Simulation summary

CaIn2PbI3Br3 in P1
functional: r2SCAN
remark: doubtful
mean electron effective mass: 0.79 m_e

Ir2ZnGa in Fm-3m
functional: HSE06
computed band gap: 0.00 eV

Ca4PbTe5 in I4/mmm, sheared by +3.6% between the [100] and [001] axes
functional: PET-OMAD-S (machine-learned potential)
remark: without LO-TO splitting
highest zone-center phonon frequency: 186 cm-1

Be3Hg5S6Se2 in P3m1
functional: HSE06
computed smallest direct gap: 0.332 eV